DFT results

Q: What does PBEsol ΔSCF on r2SCAN+rVV10 geometries give for a surface Si atom (bonded to 3 Si, and to Al of the adsorbate; 0.3 Å below the adsorbate-free surface's top heavy atom) beside reacted AlMeCl2 (split into AlCl2 (on Si) and CH3 (on Si)) on clean Si(100)-p(2×2) with buckled dimers (coverage 0.85 × 10¹⁴ cm⁻²) (remark: its lab check passed, but had no case like this; other products may be lower)?
A: The core-level Si 2p3/2 binding energy (from the vacuum level of the adsorbate-free surface, calibrated to one measured line) is 104.47 eV and the core-level Si 2p3/2 binding-energy shift (relative to the substrate's own line) is 0.13 eV.

Task: estimate the PBEsol ΔSCF on r2SCAN+rVV10 geometries result for a Si atom (in C4H12NSi; bonded to 2 H and N, and to O of the surface) of the adsorbed product of the step O-H* + SiH2(NHtBu)2 → O-SiH2(NHtBu)* + tBuNH2 on low-cristobalite SiO2 (101) facet terminated by single silanols at 4.9/nm² (coverage 0.61 × 10¹⁴ cm⁻²) (remark: its lab check passed, but had no case like this; the product may have lower forms).
Answer: core-level Si 2p3/2 binding energy (from the vacuum level of the adsorbate-free surface, calibrated to one measured line) 107.28 eV and core-level Si 2p3/2 binding-energy shift (relative to the substrate's own line) -1.13 eV